Computed values

- monoclinic Al3Ti6C2N (space group Cm): PBEsol mean atomic volume 13 Å³ per atom
- CuInPbTe3Se (space group P1): r2SCAN mean atomic volume 33 Å³ per atom
- 1T-TiSe2 (space group P-3m1), +1.2% uniaxial strain along [11-20]: HSE06+D3(BJ) density of electronic states g(E) within roughly 0.2 eV on either side of the Fermi level 0.091 states/eV per atom
- tetragonal B4CO4 (space group I-4), under 2.5 GPa: PBEsol frequency of the lowest Γ-point optical mode (negative values denote imaginary frequencies) 478.1 cm-1, directionally averaged lattice thermal conductivity κ_L at 300 K 165.9 W m⁻¹ K⁻¹, basal-plane (⊥ c) lattice thermal conductivity at T = 300 K 166.9 W m⁻¹ K⁻¹, lattice thermal conductivity κ_L along c at 300 K 163.9 W m⁻¹ K⁻¹, κ_l,avg (300 K, no isotope scattering) 177.9 W m⁻¹ K⁻¹
- tetragonal Hf2As3S (space group P4mm): LDA density of electronic states g(E) within roughly 0.2 eV on either side of the Fermi level 0.188 states/eV per atom
- orthorhombic SnIr3Ti3Li3Si2 (space group Imm2): PBEsol mean atomic volume 14 Å³ per atom
- orthorhombic CdSrBaAs2 (space group Cmc21): PBEsol (remark: without LO-TO splitting) ω_max(Γ) 175 cm-1
- tetragonal Au6PdCd (space group I4/mmm): LAK calculated band gap 0.0 eV
- rhombohedral Pt2Ti2GeSi (space group R3m): r2SCAN (remark: without LO-TO splitting) ω_max(Γ) 337 cm-1
- orthorhombic SnIn2TeO8 (space group Cmmm), under 2 GPa: r²SCANh calculated band gap 2.5 eV
- cubic OsTiTe (space group F-43m): r2SCAN volumetric mass density 10.52 g/cc, average nearest-neighbor distance 2.656 Å, lattice parameter along the a axis 6.135 Å, average nearest-neighbor distance at the 8-coordinate Os site 2.656 Å
- tetragonal RuIr5 (space group P4/mmm): HSE06 calculated band gap 0.0 eV
- orthorhombic Fe2MnGd2 (space group Immm), under 7.5 GPa: PET-OMat-S (machine-learned potential) (remark: without LO-TO splitting) ω_max(Γ) 237 cm-1
- orthorhombic ZrZn2O4 (space group Imma): r2SCAN electron effective mass m* 0.36 m_0
- tetragonal Zn2PdTa (space group P4/mmm): PBEsol ΔH_f -0.2 eV atom⁻¹
- Ge5SnS5Te (space group P3m1): PBEsol ΔH_f -0.2 eV atom⁻¹
- hexagonal Pd2La2GeAs (space group P-6m2): PBEsol elastic tensor component C33 105.4 GPa, elastic tensor component C44 37.06 GPa, Poisson's ratio (Hill) 0.340, longitudinal sound velocity v_l (polycrystalline) 4.241 km s⁻¹, polycrystalline transverse sound velocity 2.091 km s⁻¹, elastic Debye temperature θ_D 249.4 K
- trigonal Nb4Ta2C3N3 (space group P3m1): HSE06 mean atomic volume 11 Å³ per atom
- K2NaCuF6 (space group Fm-3m): HISS (remark: without LO-TO splitting) ω_max(Γ) 555 cm-1
- orthorhombic CGe2Si5 (space group Pmm2): HSE06 ΔH_f 0.2 eV atom⁻¹
- B4P2AsSb (space group Pmm2), at 15 GPa: r2SCAN lattice parameter along the a axis 3.269 Å, b lattice parameter 6.551 Å, unit-cell parameter c 4.655 Å, volumetric mass density 5.028 g/cc, average nearest-neighbor distance 1.971 Å, distance from phosphorus to the closest atom in its first coordination shell 1.931 Å
- tetragonal Ag2LaGeSi (space group I4mm), (001) plane strained biaxially by -1.2%: r2SCAN ε_zz (z normal to the (001) plane) 1.015 %
- triclinic Cu2BaGeS3Se (space group P1), (100) plane strained biaxially by -1%: r2SCAN mean atomic volume 23 Å³ per atom
- tetragonal Sn4GeTe5 (space group I4), +1.12% shear, axes [100] and [001]: r2SCAN strain energy -1.452 meV per atom, σ_shear -0.249 GPa
- trigonal Hg2Cd3MgS6 (space group P3m1): PBEsol (remark: without LO-TO splitting) ω_max(Γ) 357 cm-1
- tetragonal CoMo2Ti3 (space group P4/mmm): EAM (force field) mean atomic volume 16 Å³ per atom
- cubic InZn2Sr (space group F-43m): PBEsol (remark: doubtful) mean Fermi velocity ⟨v_F⟩ 9.929 10⁵ m/s
- tetragonal TlNa2PSe4 (space group I-42m): HSE06 electron effective mass m* 1.84 m_0
- tetragonal Ru2TaMg (space group P4/mmm): r2SCAN mean atomic volume 15 Å³ per atom
- NbTaV (space group Imma), +1.5% shear strain between [100] and [001]: r2SCAN average nearest-neighbor distance 2.721 Å, distance from niobium to the closest atom in its first coordination shell 3.009 Å, largest Nb–ligand distance in the first coordination shell 3.263 Å
- tetragonal TiSiC2 (space group P-4m2), under 6 GPa: LDA calculated band gap 0.3 eV
- HfCo2Ag (space group P4/mmm), on the lattice of HfCo2Cu: HSE06 density of electronic states g(E) within roughly 0.2 eV on either side of the Fermi level 0.148 states/eV per atom, spin polarisation near the Fermi level -73.97 %, highest spin moment of any atom 0.980 Bohr magnetons